Calculated properties

trifluorosulfonium tetrafluoroborate [R3, rhombohedral] by BSE on r²SCAN → S K-edge linear dichroism 2.15 Mb, energy of the first S K-edge peak below the conduction band minimum (BSE) 7.8 eV